{"compound": "diamond cubic Si", "space_group": "Fd-3m", "system": "In on Si's site next to interstitial Si, charge 0, spin 1/2, about Cs symmetry, nucleus: Si with 4 Si at 2.35 to 2.37 Å, 2.8 Å from the atom with the most spin", "method": "HSE06 hybrid DFT", "remark": "probably depends on the cell's size; the isotropic part lacks core polarization", "isotropic ²⁹Si hyperfine parameter A_iso [MHz]": -87.5, "anisotropic HF interaction constant b for ²⁹Si (defined by A∥ = a + 2b) [MHz]": 0.26}